BeAl (P-6m2), at 8 GPa by LDA → D(E) averaged from about 0.2 eV below to about 0.2 eV above E_F 0.388 states/eV per atom, mean carrier speed at the Fermi energy 11.29 10⁵ m/s
VPrO3 (Pm-3m, #221) by SCAN (remark: doubtful: the run may have ended in a false, metastable or unconverged electronic or spin state) → D(E) averaged from about 0.2 eV below to about 0.2 eV above E_F 1.499 states/eV per atom, spin polarization P close to the Fermi level 99.98 %